Calculated properties

crystal, system, functional, remark, result
an O vacancy near the interface of amorphous SiO2 on amorphous InGaZnO4 (model 2), "2.9 Å into the amorphous SiO2 from interface 1, at a site bonded to 2 Si", r²SCAN, one site in one model; a metastable level in HSE06; the defect moves or rebonds away from this site; includes a wider rearrangement of the stack; the carrier is trapped on other atoms nearby; not converged with the cell's size; the same calculation in HSE06 missed its lab check, (+1/0) charge transition level above the a-InGaZnO4 VBM 1.17 eV
V_O–2F complex near the interface of a-Al2O3 on a-InGaZnO4, 0.7 Å into the a-InGaZnO4 from interface 2, HISS, one site in one model; the same calculation in HSE06 missed its lab check, (+2/0) charge transition level above the a-InGaZnO4 VBM 1.90 eV
interstitial H atom in the vicinity of the a-HfO2/a-InGaZnO4 interface, "amorphous HfO2 layer, 0.3 Å away from interface 1, bonded to 1 oxygen when the charge is +1, and to 1 indium and 1 zinc when it is -1", HSE06, one site in one model; one charge is only metastable; its depth differs with its charge; this method missed its lab check, (+1/-1) charge transition level above the a-InGaZnO4 VBM 3.60 eV; CTL (+1/-1) depth below the a-InGaZnO4 CBM -0.98 eV; (+1/-1) charge transition level above the a-HfO2 VBM 3.33 eV; CTL (+1/-1) depth below the a-HfO2 CBM 2.22 eV